Compound  Space group  Case  Theory  Result
VMnSe<sub>3</sub>F  #12  -  r2SCAN+rVV10  mass density 5.28 g/cc; E<sub>hull</sub> (compound itself excluded from the hull) 42 meV/atom; E<sub>coh</sub> 4.22 eV atom⁻¹; total DOS at the Fermi energy 0.35 per eV per atom
AlNiSb  #216  -  r2SCAN+rVV10  mass density 6.72 g/cc; E<sub>hull</sub> (compound itself excluded from the hull) 86 meV/atom; E<sub>coh</sub> 4.18 eV atom⁻¹; total DOS at the Fermi energy 0.25 per eV per atom
(01-12)-oriented α-Cr<sub>2</sub>O<sub>3</sub> surface  -  -  r2SCAN+U  surface energy σ 1.65 J/m2
BiMnLa  #11  -  r2SCAN+rVV10  mass density 8.17 g/cc; E<sub>coh</sub> 3.93 eV atom⁻¹; total DOS at the Fermi energy 0.366 per eV per atom
BaSr3Bi2Fe2O12  P1  -  r2SCAN+U  formation enthalpy -2.17 eV atom⁻¹
AuMnTiP  #25  -  r2SCAN+rVV10  cell volume per atom 15.9 A^3/atom
Mo6Co5Si7  Cmcm  (001) surface, no spin  DFT-r2SCAN  surface energy σ 1.98 J/m2
Fe<sub>2</sub>CuCa<sub>2</sub>SrO<sub>7</sub>  #123  -  r2SCAN+U  formation enthalpy -2.31 eV atom⁻¹